Computed values

Compound, Case, Theory, Remark, Result
Ir(111) + 8.8 F nm⁻² (terrace), "etch step *IrF5 + *F → IrF6(g) (the Ir is an adatom, and takes F from the terrace), 1.02 nm² cell", r2SCAN+rVV10, not checked against measurements; a lower path may exist; a structure isn't fully relaxed; its electronic state is in doubt; the path was followed in a higher electronic state, activation energy 1.69 eV; reverse barrier height referenced to the adsorbed products 0.95 eV
"H/Ge(110) surface, H-covered everywhere but the reaction site", "reaction GeCl3* + H* → GeCl2* + HCl(g) (elimination from an adsorbed fragment; the group's Cl leaves with the other site's H) at two bonded surface atoms (Ge-GeCl3 and Ge-H), 1.36 nm² cell", HSE06-D3(BJ)//r2SCAN+rVV10 with a ωB97M-V cluster correction, not checked against measurements, "activation energy 2.10 eV; Eb,rev referenced to the adsorbed products -0.06 eV; max(Ej − Ei) over all states i and later states j of the reaction path, including the desorbed state 2.41 eV"
Si(100)-2×1 fully terminated by H–Si–Si–H dimers, "reaction Si-H* + SiH(NMe2)3 → Si-NMe2* + SiH2(NMe2)2 (ligand's swap with surface hydrogen), 1.18 nm² cell", rev-vdW-DF2//r2SCAN+rVV10, not checked against measurements, "transition-state energy above the adsorbed reactants 1.11 eV; barrier height measured from the separated reactants 0.53 eV; reverse activation barrier Ea,r with respect to the adsorbed products 0.81 eV; overall barrier Eb (biggest climb from any state to a downstream state, up to and including desorption) 1.11 eV"
LaF3(0001), "ligand transfer F* + CCl4 → Cl* + CFCl3, which hands Cl to a top La atom (originally bonded to 9 F), 1.33 nm² cell", rev-vdW-DF2//r2SCAN+rVV10, r2SCAN+rVV10 missed its lab check on barriers; a lower path may exist; other bonds change too, ΔE‡ relative to the adsorbed state 1.60 eV; ETS − E_separated reactants 1.16 eV; reverse barrier height referenced to the adsorbed products 1.78 eV; largest cumulative energy rise from any state to a later one on the reaction and desorption pathway 1.60 eV
α-cristobalite SiO2(101) with 4.9 F per nm², "ligand transfer F* + ZrCl4 → Cl* + ZrFCl3, which hands Cl to a top Si atom (originally bonded to 3 O and 1 F), 1.63 nm² cell", rev-vdW-DF2//r2SCAN+rVV10, r2SCAN+rVV10 missed its lab check on barriers; a higher saddle may lie on the way, ΔE‡ relative to the adsorbed state 0.98 eV; ETS − E_separated reactants 0.65 eV; reverse barrier height referenced to the adsorbed products 0.73 eV; largest cumulative energy rise from any state to a later one on the reaction and desorption pathway 0.98 eV
hydroxylated wz-ZnO(101̄0) surface bearing 3.0 terminal and 3.0 bridging OH plus 3.0 H₂O per nm², "reaction O-H* + AlMe3 → O-AlMe2* + CH4 (first ligand exchange), 1.34 nm² cell", r2SCAN+rVV10, this method missed its lab check on barriers, "transition-state energy relative to the adsorbed state 0.53 eV; ETS − E(separated reactants) -1.08 eV; Eb,rev referenced to the adsorbed products 2.28 eV"
amorphous GeSe, "reaction Ge-Ge + NH3 → Ge-NH2 + H-Ge of one molecule with one Ge-Ge bond, at one 2.64 Å bond picked as typical, with the attacked Ge bonded to 2 Se and 1 Ge, and the leaving Ge to 2 Se and 2 Ge at angles of 109°, 111° and 131° to the bond", r2SCAN on r2SCAN+rVV10 geometries, "barely checked against measurements; a learned potential made the glass; other bonds change too; probably about 0.2 eV too low, to judge by coupled cluster on molecules", Ea (from the molecule's lowest state next to the bond) 1.93 eV
"AlN(101̄0) slab, otherwise clean", "reaction OH* → O* + H* (decomposition of an adsorbed fragment; the group's H moves to a surface N atom that is three or more bonds from its site, and its O atom bonds to a surface Al atom that is two bonds from its site) at two bonded surface atoms (Al-OH and N-H), 1.23 nm² cell", rev-vdW-DF2//r2SCAN+rVV10, r2SCAN+rVV10 missed its lab check on barriers, activation energy 1.18 eV; reverse activation energy 1.08 eV
GaAs(110) clean surface, "reaction SiH3(NiPr2) → SiH3* + NiPr2* (dissociative adsorption), 1.35 nm² cell", HSE06-D3(BJ)//r2SCAN+rVV10, r2SCAN+rVV10 missed its lab check on barriers; a higher saddle may lie on the way, transition-state energy relative to the adsorbed state 1.32 eV; ETS − E(separated reactants) 0.32 eV; reverse activation energy 1.01 eV; overall energy barrier (largest rise from any state to a later one) 1.32 eV
amorphous Si3N4 with 4.3 NH2 and 4.3 NH per nm², "etch step (*N)2(*NH)Si(NH2) + HCl(g) → (*N)2(*NH)SiCl + NH3(g) (HCl replacing NH2), at the Si that starts bonded to N at 1.71, N at 1.71, N at 1.81 and N at 1.85 Å, whose 1.71 Å bond breaks, 1.16 nm² cell", rev-vdW-DF2//r2SCAN+rVV10, "r2SCAN+rVV10 missed its lab check on barriers; a higher saddle may lie on the way; a proton is already shared or passed in the adsorbed state; its edge-sharing tetrahedra may be unusually reactive; one patch of a glass that a learned potential made; one site of one small amorphous model; the saddle covers only a later part of the step; the surface is metastable, as it has a lower form", intrinsic activation barrier (referenced to the adsorbed reactants) 1.52 eV
Si₀.₅Ge₀.₅(100)-2×1 capped with one Cl per dimer atom, "etch step (*Ge)2(*SiCl)GeCl → the surface without it + GeCl2(g) (GeCl2 leaving, with its neighbour's Cl), at a site where one Ge atom starts bonded to Cl at 2.16, Ge at 2.44, Ge at 2.45, Si at 2.47 Å, 1.22 nm² cell", r2SCAN+rVV10, this method missed its lab check on barriers; for the first to leave a perfect terrace; no saddle was found; one random arrangement of the alloy, activation energy 4.74 eV
OH-terminated anatase TiO₂(001) with 4.7 terminal OH groups per nm², "reaction O-H* + Sn(NMe2)4 → O-Sn(NMe2)3* + HNMe2 (first ligand exchange), 1.28 nm² cell", HSE06-D3(BJ)//r2SCAN+rVV10, r2SCAN+rVV10 missed its lab check on barriers; a barrierless path may exist; a higher saddle may lie on the way; the saddle covers only a later part of the step, Ea from the start of the path 0.14 eV; ETS − E(separated reactants) -1.62 eV
otherwise clean InP(111)A-(2×2), "reaction C2H5* + H* → C2H6(g) (recombinative desorption) at two bonded surface atoms (In-C2H5 and P-H), 1.80 nm² cell", RPBE//r2SCAN+rVV10, r2SCAN+rVV10 missed its lab check on barriers; a higher saddle may lie on the way, "activation energy 1.68 eV; Eb,rev referenced to the adsorbed products 2.29 eV"
amorphous Ta₂O₅ with 4.7×10¹⁴ OH/cm², "reaction O-H* + O-TaCl4* → (O)2TaCl3* + HCl (later ligand exchange; following O-H* + TaCl5 → O-TaCl4* + HCl; the grafted Ta is bonded to one O of the surface; one surface proton has also moved), 1.27 nm² cell", r2SCAN+rVV10, this method missed its lab check on barriers; may be largely strain; one patch of a glass that a learned potential made, "activation energy 0.68 eV; Eb,rev referenced to the adsorbed products 0.20 eV"
hydroxyl-covered (0001) face of hexagonal La₂O₃ with an areal density of 10.0 OH nm⁻², "reaction O-H* + O-ZrCl3* → (O)2ZrCl2* + HCl (later ligand exchange; following O-H* + ZrCl4 → O-ZrCl3* + HCl; the grafted Zr is bonded to one O and two OH of the surface), 1.20 nm² cell", ωB97M-V//r2SCAN+rVV10, r2SCAN+rVV10 missed its lab check on barriers; a lower path may exist; may be largely strain; other bonds change too, activation energy 1.96 eV; reverse barrier from an intermediate 0.67 eV
amorphous phase of ZrO₂, "reaction Zr-O + HBr → Zr-Br + H-O of one molecule with one Zr-O bond, at one 1.96 Å bond picked for a low transition state, with the attacked Zr bonded to 6 O, and the leaving O to 2 Zr at an angle of 146° to the bond", PBE0-D3(BJ) on r2SCAN+rVV10 geometries, "barely checked against measurements; a learned potential made the glass; other bonds change too; probably about 0.2 eV too low, to judge by coupled cluster on molecules; the search is unsure in glasses with a metal; next to no barrier is left with zero-point energy", Ea (from the molecule's lowest state next to the bond) 0.07 eV
F-terminated α-Al₂O₃(0001) (15.3 F/nm²), "ligand transfer F* + TiCl4 → Cl* + TiFCl3, which hands Cl to a top Al atom (originally bonded to 3 O and 3 F; already with 1 Cl in place of as many F), 1.37 nm² cell", HSE06-D3(BJ)//r2SCAN+rVV10, r2SCAN+rVV10 missed its lab check on barriers; a higher saddle may lie on the way; a surface atom is also pulled from its site, ΔE‡ relative to the adsorbed state 2.25 eV; ETS − E_separated reactants 1.71 eV; reverse barrier height referenced to the adsorbed products 0.21 eV
bare RuO2(110), "reaction H2 → H* + H* (dissociative adsorption), 1.18 nm² cell", rev-vdW-DF2//r2SCAN+rVV10, r2SCAN+rVV10 missed its lab check on barriers; its electronic state is in doubt; r2SCAN+rVV10's magnetism here may be an artefact, transition-state energy relative to the adsorbed state 0.35 eV; ETS − E(separated reactants) -0.16 eV; reverse activation energy 0.79 eV
3C-SiC(001) 2×1 covered by H, "reaction SiH2Cl2(g) + H* → SiH2Cl* + HCl(g) (exchange with a surface group; the two bonds swap partners) at a surface Si atom, 1.52 nm² cell", HSE06-D3(BJ)//r2SCAN+rVV10, not checked against measurements, "transition-state energy relative to the adsorbed state 2.56 eV; ETS − E(separated reactants) 2.13 eV; Eb,rev referenced to the adsorbed products 1.65 eV; max(Ej − Ei) over all states i and later states j of the reaction path, including the desorbed state 2.56 eV"
"hydroxylated β-Ga2O3(010), with 5.8 terminal OH and 5.8 bridging OH per nm²", "reaction O-ZnCl* + H2O → O-Zn(OH)* + HCl (co-reactant's ligand exchange; following O-H* + ZnCl2 → O-ZnCl* + HCl; the grafted Zn is bonded to one O and two OH of the surface), 1.37 nm² cell", RPBE//r2SCAN+rVV10, r2SCAN+rVV10 missed its lab check on barriers; the barrier may be largely the molecule's release from another site; the reference surface relaxed to a lower form, "transition-state energy relative to the adsorbed state 1.15 eV; ETS − E(separated reactants) 1.02 eV; Eb,rev referenced to the adsorbed products -0.01 eV; max(Ej − Ei) over all states i and later states j of the reaction path, including the desorbed state 1.17 eV"
"HfO₂(1̄11) (monoclinic, fluorinated surface, 18.3 F/nm²)", "ligand transfer F* + CH3COOH → CH3COO* + HF, which hands CH3COO to a top Hf atom (originally bonded to 5 F and 3 O), 1.31 nm² cell", ωB97M-V//r2SCAN+rVV10, "r2SCAN+rVV10 missed its lab check on barriers; a lower path may exist; other bonds change too; the saddle may be that of another motion; the starting site has a lower form; the surface is metastable, as it has a lower form", ΔE‡ relative to the adsorbed state 1.68 eV; ETS − E_separated reactants 0.19 eV; reverse barrier height referenced to the adsorbed products 0.83 eV
adsorbate-free InAs(110), "reaction Bi (adatom) + As (top layer) → Bi (top layer) + As (adatom) (an adatom's exchange into the top layer), 1.57 nm² cell", RPBE//r2SCAN+rVV10, not checked against measurements, activation energy 0.73 eV; reverse barrier from an intermediate 0.56 eV
otherwise H-terminated GaN(0001), "reaction H2O(g) + Cl* → OH* + HCl(g) (exchange with a surface group; the molecule's H atom bonds to the surface group's Cl atom, and the rest of the molecule stays on the surface) at a surface Ga atom, H on three top atoms in four, a neighbouring Ga bears H, 1.05 nm² cell", r2SCAN+rVV10, not checked against measurements; no saddle was found, transition-state energy relative to the adsorbed state 2.47 eV
otherwise pristine mixed-dimer GaP(001)(2×4), "reaction Cl* + H* → HCl(g) (recombinative desorption) at the two atoms of one dimer (Ga-Cl and P-H), 2.36 nm² cell", r2SCAN+rVV10, this method missed its lab check on barriers; no saddle was found, activation energy 1.71 eV